Simulation summary

Compound, Symmetry, Method, Formation enthalpy [eV per atom]
Ti2NbAl2, C2/m, DFT (r2SCAN), -0.34
tetragonal NbFe2Rh3, P-4m2, DFT (r2SCAN), -0.34